Computed values

1. BaHf2S4 (201) (space group P2_1/m, no. 11): r²SCAN surface energy per unit area 0.49 J/m2
2. Ca7Cd4Sb4Te5 (01-15) (space group P-3m1, no. 164): r2SCAN+rVV10 (remark: may be polar) surface energy per unit area 0.57 J/m2
3. Ca7BeMn8Te8O48 (111) (space group P1, no. 1): r2SCAN+U surface energy per unit area 1.10 J/m2
4. Ta2FeCoGeSb (100) (space group I2_12_12_1, no. 24), without spin polarization: r2SCAN+rVV10 surface energy per unit area 2.87 J/m2
5. In8Te (space group P-3m1), (01-11) surface: r2SCAN+rVV10 surface energy per unit area 0.52 J/m2
6. Zn4GeTe5 (10-10) (space group P3m1, no. 156): r2SCAN+rVV10 surface energy per unit area 0.55 J/m2
7. Al3BC3 (301) (space group Imm2, no. 44): r²SCAN (remark: perhaps lowered by a distortion) surface energy per unit area 1.32 J/m2
8. CdInAsTe (space group Pmn21), (010) surface: r²SCAN surface energy per unit area 0.26 J/m2